{"compound": "low-cristobalite SiO₂(101) carrying 4.9 single (Q³) SiOH groups per 100 Å²", "system": "reaction O-AlMe(OiPr)* + N2H4 → O-Al(OiPr)(NHNH2)* + CH4 (co-reactant's ligand exchange; following O-H* + AlMe2(OiPr) → O-AlMe(OiPr)* + CH4; the grafted Al is bonded to one O and one OH of the surface), lateral cell size 1.63 nm²", "method": "RPBE//r2SCAN+rVV10", "remark": "r2SCAN+rVV10 missed its lab check on barriers", "activation barrier (from the adsorbed state) [eV]": 1.40, "transition-state energy (relative to the separated reactants) [eV]": 0.94, "reverse barrier (from the adsorbed products) [eV]": 1.43}